Simulation summary

TiS in P63/mmc, Bi substituting for Ti, 1 in 18 by HISS → DOS near E_F (about ±0.4 eV) 0.392 states/eV per atom